First-principles data

When V_Mn⁰ (next to 4 Mn and 4 Si) in inverse Heusler Mn₂CoSi (supercell of 32 atoms) is calculated with LAK, the density of states within about 0.4 eV of the Fermi energy is 0.523 states/eV per atom, the cell spin magnetic moment is 61.91 μB and the maximum local spin moment is 3.558 μB.
We ran SevenNet-l3i5 (machine-learned potential) on a sheet of BN in P-6m2 (1 layer) (remark: doubtful: it includes the strain energy of another functional's geometry) and found that its formation energy is -1.32 eV atom⁻¹.
We ran DFT-PBE on α-cristobalite GeO₂ and found that its length of lattice vector a is 5.078 Å, its lattice constant c is 7.313 Å, its mass density is 3.685 g/cm^3, its mean distance to the closest neighbouring atom is 1.779 Å and its shortest interatomic distance is 1.779 Å. As measured, it has a = 4.99, c = 7.06 Å (α-cristobalite type). As measured, GeO2 (rutile, P42/mnm) has a density of 6.2777 g/cm³ (298 K, X-ray density).
When Li₃Ga₂AlO₆ in No. 12 is calculated with DFT-PBE (remark: doubtful: it includes the strain energy of another functional's geometry), the formation energy is -2.17 eV atom⁻¹.
When the (010) facet of Ga₅P₄As in No. 8 (3.9 Å thick film) is calculated with PBE0@PBE, the calculated smallest direct gap is 3.381 eV. As measured, GaP0.8As0.2 (alloy, F-43m) has a smallest direct gap of 2.44 eV (polycrystal, 1e+17 carriers per cm³, 300 K, electroreflectance).
When Hf_Cu⁰ in MoSi2-type Hf₂Cu (Cu-rich chemical potentials, 27 atoms per supercell, biaxial ε∥ = -0.8% in (001)) is calculated with DFT (LDA) (remark: doubtful: it includes the strain energy of another functional's geometry), the formation energy is 2.24 eV.
We ran DFT-r2SCAN on HfZr₃Au₆In₆ in No. 121 and found that its formation energy is -0.39 eV atom⁻¹.
When the (101) surface of TlInSe2 in I4/mcm (7.6 Å film) is calculated with DFT (LDA), the mean distance to the closest neighbouring atom is 2.662 Å, the film thickness measured between the outermost atomic centers is 5.926 Å and the shortest interatomic distance is 2.418 Å.
We ran WC on the (11-20) surface of CdZnSeTe in R3m (8.8 Å film) and found that its calculated band-gap energy is 1.65 eV.
We ran DFT (LDA) on Fᵢ⁰ in Zr₃Se₄Te₂ in No. 156 (vs. pure elements, 36 atoms/cell) (remark: doubtful: it includes the strain energy of another functional's geometry) and found that its formation energy is -2.76 eV.
We ran DFT-PBEsol on the (010) facet of SnGeN₂ in No. 46 (11.7 Å thick film) and found that its calculated smallest direct gap is 1.084 eV.
We ran LDA+SOC on a two-dimensional (2D) nanosheet of Pt₃S₃Te₂Se (remark: doubtful) and found that its IP is 5.08 eV.
We ran PET-OMat-S (machine-learned potential) on SnGeSi₄ in No. 2 and found that its G_Hill is 47.07 GPa, its E_VRH is 115.6 GPa, its largest normal-mode wavenumber at the simulation cell's Brillouin-zone center is 487.9 1/cm, its formation energy referenced to the C2/m phases of GeSi₂ and SnSi₂ is 2.318 meV per atom, its polycrystalline Poisson's ratio ν (Hill average) is 0.228 and its Vickers hardness (empirical model) is 7.108 GPa.
When the (11-20) facet of NiCu in No. 187 (4.9 Å thick film) is calculated with DFT-PBEsol (remark: doubtful), the magnetic moment is 0.21 μB/atom.
When Ga₃PAsSb in No. 8 is calculated with r2SCAN+D3(BJ), the harmonic average of the effective mass of holes over crystal directions is 0.094 m0.
We ran MACE-MPA-0 (machine-learned potential) on Ba₂SrSn₃O₉ in No. 164 and found that its G_Hill is 83.12 GPa, its E_VRH is 206.8 GPa, its largest normal-mode wavenumber at the simulation cell's Brillouin-zone center is 710.3 1/cm, its formation energy referenced to the Pm-3m phases of BaSnO₃ and SrSnO₃ is 1.736 meV per atom, its polycrystalline Poisson's ratio ν (Hill average) is 0.244 and its polycrystalline longitudinal sound velocity is 6.083 km/s.